Computed values

* pristine Ru(0001), reaction Rh(acac)3 → C15H20O6Rh* + H* (by C-H scission; Rh(acac)3 = tris(acetylacetonato)rhodium) at a full inhibitor layer of (dimethylamino)trimethylsilane (bound by SiMe3(NMe2) → SiC5H14N* + ½ H2; 1.9 per nm²), less one molecule per cell,, supercell area of 1.57 nm²: optB88-vdW//r2SCAN+rVV10 (remark: not checked against measurements) ΔE, separated reactants → adsorbed products -1.99 eV
* OH-terminated amorphous HfO$_{2}$ (6.7 OH nm⁻²), reaction [C4H9S]* + LaCp3 → C5H5* + [C4H9S]La(C5H5)2* (LaCp3 = tris(cyclopentadienyl)lanthanum) at a full inhibitor layer of butanethiol (bound by BuSH + OH* → C4H9S* + H2O; 3.3 per nm²), supercell area of 1.19 nm²: HSE06-D3(BJ)//r2SCAN+rVV10 (remark: not checked against measurements; one patch of a glass that a learned potential made) reaction energy to the fully separated products, referenced to the separated reactants 1.75 eV
* clean RuO$_{2}$(110), reaction HfCl4 → HfCl3* + Cl* at a full inhibitor layer of aniline (bound by aniline → C6H6N* + H*; 1.7 per nm²), supercell area of 1.18 nm²: r2SCAN+rVV10 (remark: not checked against measurements; r2SCAN+rVV10's magnetism here may be an artefact; the inhibitors move aside, over an unknown barrier) ΔE, separated reactants → adsorbed products -2.98 eV
* pristine Mo(110), reaction Si(OH)(OtBu)3 → Si(OtBu)3* + OH* (Si(OH)(OtBu)3 = tris(tert-butoxy)(hydroxy)silane) at a full inhibitor layer of aniline (bound by aniline → C6H6N* + ½ H2; 2.6 per nm²), less one molecule per cell,, supercell area of 1.54 nm²: r2SCAN+rVV10 (remark: not checked against measurements) ΔE, separated reactants → adsorbed products -0.92 eV
* pristine Co(0001), reaction Ru(acac)2(CO)2 → Ru(acac)(CO)2* + acac* (Ru(acac)2(CO)2 = bis(acetylacetonato)dicarbonylruthenium), supercell area of 1.47 nm²: RPBE//r2SCAN+rVV10 (remark: not checked against measurements) reaction energy before product desorption, relative to the separated reactants, with the surface annealed 1.02 eV
* OH-terminated amorphous Al$_{2}$O$_{3}$ (7.2 OH nm⁻²), reaction O-H* + MoCl5 → O-MoCl4* + HCl at a full inhibitor layer of FC6H4NH2 (bound by FC6H4NH2 + OH* → C6H5NF* + H2O; 3.6 per nm²), supercell area of 1.11 nm²: optB88-vdW//r2SCAN+rVV10 (remark: not checked against measurements; one patch of a glass that a learned potential made; the slab has a lower form) reaction energy to the fully separated products, referenced to the separated reactants -0.03 eV
* dried a-SiO$_{2}$ with strained, exposed Si sites and 1.4 free OH/nm², reaction C6H6N* + H2 → aniline + H* at a full inhibitor layer of aniline (bound by aniline → C6H6N* + H*; 1.4 per nm²), supercell area of 1.45 nm²: r2SCAN+rVV10 (remark: this method missed its lab check on layers' densities and losses; one patch of a glass that a learned potential made; the slab has a lower form) ΔE, separated reactants → adsorbed products 0.61 eV, reaction energy to the fully separated products, referenced to the separated reactants 1.20 eV, ΔE$_{r}$ for non-interacting reactants going to non-interacting products, with the surface annealed 0.95 eV, byproduct desorption energy, E$_{des}$ 0.58 eV
* bare W(110), reaction [C6H6N]* + HfCp2Me2 → Me* + [C6H6N]Hf(C5H5)2Me* (HfCp2Me2 = bis(cyclopentadienyl)dimethylhafnium) at a full inhibitor layer of aniline (bound by aniline → C6H6N* + ½ H2; 2.7 per nm²), 1.48 nm² cell: optB88-vdW//r2SCAN+rVV10 (remark: not checked against measurements) ΔE, separated reactants → adsorbed products -1.02 eV
* clean TiN(100), reaction TiBr4 → TiBr3* + Br* at a full inhibitor layer of aniline (bound by aniline → C6H6N* + ½ H2; 4.5 per nm²), less one molecule per cell,, supercell area of 1.78 nm²: r2SCAN+rVV10 (remark: not checked against measurements) ΔE, separated reactants → adsorbed products -1.07 eV
* hydroxylated hexagonal La$_{2}$O$_{3}$(0001) slab with a surface OH concentration of 10.0 nm⁻², reaction O-H* + Ru(EtCp)2 → O-Ru(EtCp)* + EtCpH (Ru(EtCp)2 = bis(ethylcyclopentadienyl)ruthenium), supercell area of 1.20 nm²: rev-vdW-DF2//r2SCAN+rVV10 (remark: not checked against measurements; the slab has a lower form; the surface has many forms, and lower ones may exist) ΔE, separated reactants → adsorbed products 1.04 eV, reaction energy to the fully separated products, referenced to the separated reactants 1.68 eV, byproduct desorption energy, E$_{des}$ 0.64 eV
* β-phase Si$_{3}$N$_{4}$ (0001) facet with areal densities [Si-H] = 6.0 nm⁻² and [NH] = 6.0 nm⁻², reaction N-H* + Hf(NMe2)4 → N-Hf(NMe2)3* + HNMe2 (Hf(NMe2)4 = tetrakis(dimethylamido)hafnium), supercell area of 1.50 nm²: rev-vdW-DF2//r2SCAN+rVV10 (remark: not checked against measurements) reaction energy to the fully separated products, referenced to the separated reactants -0.13 eV, ΔE$_{r}$ for non-interacting reactants going to non-interacting products, with the surface annealed -0.47 eV
* Si(110) covered by a monolayer of hydrogen (one atom bound to each uppermost Si), reaction Si-H* + Hf(NEtMe)4 → Si-NEtMe* + HfH(NEtMe)3 (Hf(NEtMe)4 = tetrakis(ethylmethylamido)hafnium), supercell area of 1.25 nm²: rev-vdW-DF2//r2SCAN+rVV10 (remark: not checked against measurements) reaction energy to the fully separated products, referenced to the separated reactants 0.63 eV
* wurtzite CoO(0001) with 5.7 bridging OH per nm² (a model of cobalt's native oxide), reaction Mo(C6H6)2 → C12H11Mo* + H* (by C-H scission), 1.40 nm² cell: HSE06-D3(BJ)//r2SCAN+rVV10 (remark: not checked against measurements; a structure isn't fully relaxed) ΔE, separated reactants → adsorbed products 1.21 eV
* pristine Cu(111), reaction AlHMe2 → AlMe2* + H* (AlHMe2 = hydridodimethylaluminium) at a full inhibitor layer of aniline (bound by aniline → C6H6N* + ½ H2; 5.4 per nm²), less one molecule per cell,, supercell area of 1.48 nm²: r2SCAN+rVV10 (remark: not checked against measurements) ΔE, separated reactants → adsorbed products -1.31 eV
* clean distorted cubic-phase TaN(100), reaction Ru(chd)(CO)3 → RuC9H8O3* (in which its C bonds to the surface's N; Ru(chd)(CO)3 = tricarbonyl(1,3-cyclohexadiene)ruthenium), supercell area of 1.54 nm²: optB88-vdW//r2SCAN+rVV10 (remark: not checked against measurements; a structure isn't fully relaxed; its electronic state is in doubt; the ideal slab's distortion is peculiar to this cell) ΔE, separated reactants → adsorbed products -2.47 eV
* pristine Pt(111), reaction C5H7O2* + H2O → Hacac + OH* at a full inhibitor layer of acetylacetone (enol) (bound by Hacac → C5H7O2* + ½ H2; 2.4 per nm²), supercell area of 1.67 nm²: rev-vdW-DF2//r2SCAN+rVV10 (remark: r2SCAN+rVV10 missed its lab check on layers' densities and losses; other bonds change too) ΔE, separated reactants → adsorbed products 0.31 eV, reaction energy to the fully separated products, referenced to the separated reactants 1.03 eV, byproduct desorption energy, E$_{des}$ 0.72 eV